Task: estimate the r2SCAN+rVV10 result for an antiparallel bilayer of CdBr2 on InSe with its upper layer shifted 7/12 of the cell's long diagonal from AbbA AcB stacking (sites lettered from the bottom, anions in capitals, strained to a common lattice, AbbA BaC is at 1/3) (remark: not checked against measurements).
Answer: stacking energy relative to AbbA BaC 10.21 meV per unit cell, interlayer spacing d (between the facing atomic planes) 3.246 Å and potential step (top vacuum minus bottom vacuum) 66.5 mV

Task: estimate the optB86b-vdW result for an antiparallel bilayer of SnSe2 on GaSe midway between AbbA BaC and AbbA CbA stacking (anion positions in capital letters, lowest plane first, strained to remove the lattice mismatch) (remark: not checked against measurements; sensitive to the choice of valence shells).
Answer: stacking energy relative to AbbA BaC 12.55 meV per unit cell and interlayer spacing d (between the facing atomic planes) 3.237 Å

Task: estimate the optB86b-vdW result for an antiparallel bilayer of PtS2 on GaS in AbbA AcB stacking (sites lettered from the bottom, anions in capitals, strained to a common lattice) (remark: not checked against measurements; sensitive to the choice of valence shells).
Answer: stacking energy relative to AbbA BaC 71.37 meV per unit cell and interlayer spacing d (between the facing atomic planes) 3.668 Å

Q: What does HSE06-D3(BJ) on r2SCAN+rVV10 geometries give for monolayer HfS<sub>2</sub> on monolayer GaS in antiparallel AbbA AcB stacking (anion positions in capital letters, lowest plane first, strained to remove the lattice mismatch) (remark: not checked against measurements; sensitive to the layer spacing, which this method didn't relax)?
A: The stacking energy relative to AbbA BaC is 85.80 meV per unit cell.